{"formula": "the gas-phase ligand exchange HfCl4 + Al(C2H5)3 → Hf(C2H5)Cl3 + Al(C2H5)2Cl", "xc": "ωB97X-D3(BJ)", "S(products) − S(reactants) at 298 K and 1 bar [J/(mol K)]": 24.4, "ΔZPVE from reactants to products [kJ/mol]": -0.2}